crystal  symmetry  system  theory  remark  result
ferroelectric orthorhombic hafnium(IV) oxide  -  V_Hf, spin state with total moment 1 μB for defect charge -3 and 0 μB for defect charge -4, metastable form of the defect at charge -4  DFT-HSE06  one charge is never the lowest (negative U); such energies were too low in their lab check  vertical emission energy if radiative (electron capture at charge -3) 2.49 eV; vertical photoionization energy (electron release from charge -4) 5.55 eV; vertical emission energy if radiative (hole capture at charge -4) 0.54 eV; vertical photoionization energy (hole release from charge -3) 3.60 eV
diamond cubic Si  Fd-3m  Sb on Si's site next to interstitial N, net spin 0 μB at charge +2 and 1 μB at charge +1  DD-r2SCAN  such values missed their lab check  vertical emission energy if radiative (electron capture at charge +2) 0.94 eV; vertical photoionization energy (hole release from charge +2) 0.21 eV